Computed values

| Formula | Case | Functional | Remark | Binding energy (positive if bound) relative to interstitial H 5.2 Å into the amorphous SiO2 (Fermi level at the VBM of Si) [eV] | Binding energy (positive if bound) relative to interstitial H 5.2 Å into the amorphous SiO2 (Fermi level at mid-gap of Si) [eV] | Binding energy (positive if bound) relative to interstitial H 5.2 Å into the amorphous SiO2 (Fermi level at the CBM of Si) [eV] |
|---|---|---|---|---|---|---|
| Si dangling bond (backed by three O) with added H near the interface of nitrided SiO2 on Si(001) | 5.9 Å into the amorphous SiO2 from interface 1 | HSE06 | one site in one model; a lower structure may be missing; this method missed its lab check | 2.67 | 3.41 | 3.17 |